Simulation summary

C7H8BiBr3Te (P21/c) by r²SCAN+rVV10 => mean Bader basin volume (Bi) 23.5 Å³, mean Bader basin volume (C) 11.7 Å³, mean Bader basin volume (H) 6.3 Å³, mean Bader basin volume (Te) 35.8 Å³, mean Bader basin volume (Br) 39.8 Å³
KCdZn2(BO3)2F (P-31c) by r2SCAN => mean Bader basin volume (K) 19.7 Å³, mean Bader basin volume (Cd) 13.9 Å³, mean Bader basin volume (Zn) 10.5 Å³, mean Bader basin volume (B) 1.7 Å³, mean Bader basin volume (O) 14.8 Å³, mean Bader basin volume (F) 16.0 Å³
Ca(HF)(AsF6)2 (P21/c) by r2SCAN => mean Bader basin volume (Ca) 11.4 Å³, mean Bader basin volume (As) 5.0 Å³, mean Bader basin volume (H) 1.5 Å³, mean Bader basin volume (F) 14.8 Å³
La3MgO (Pmmm) by r²SCAN+rVV10 => mean Bader basin volume (La) 30.0 Å³, mean Bader basin volume (Mg) 33.0 Å³, mean Bader basin volume (O) 12.5 Å³
Nb2RuIr5 (Pbam) by r2SCAN => mean Bader basin volume (Nb) 11.1 Å³, mean Bader basin volume (Ru) 14.2 Å³, mean Bader basin volume (Ir) 16.3 Å³
Mg2PtCu (I-4m2) by r2SCAN => mean Bader basin volume (Mg) 5.6 Å³, mean Bader basin volume (Pt) 30.7 Å³, mean Bader basin volume (Cu) 19.2 Å³
LaNiPuO6 (P-31c) by r²SCAN+U => mean Bader basin volume (La) 19.3 Å³, mean Bader basin volume (Ni) 8.8 Å³, mean Bader basin volume (Pu) 12.9 Å³, mean Bader basin volume (O) 14.5 Å³
NaSn (I41/acd) by r2SCAN => mean Bader basin volume (Na) 11.7 Å³, mean Bader basin volume (Sn) 47.6 Å³
pure-silica ZSM-23 (silicon(IV) oxide) (Pmmn) by r2SCAN => mean Bader basin volume (Si) 2.7 Å³, mean Bader basin volume (O) 18.7 Å³
Ba4Th3PuN8 (R-3m) by r2SCAN => mean Bader basin volume (Ba) 24.8 Å³, mean Bader basin volume (Th) 19.5 Å³, mean Bader basin volume (Pu) 18.1 Å³, mean Bader basin volume (N) 16.9 Å³
NiGeF6 (P-31c) by r²SCAN+U => mean Bader basin volume (Ni) 8.8 Å³, mean Bader basin volume (Ge) 5.4 Å³, mean Bader basin volume (F) 12.4 Å³
Hf3Au4Ge2 (P-62m) by r2SCAN => mean Bader basin volume (Hf) 14.3 Å³, mean Bader basin volume (Au) 20.9 Å³, mean Bader basin volume (Ge) 18.8 Å³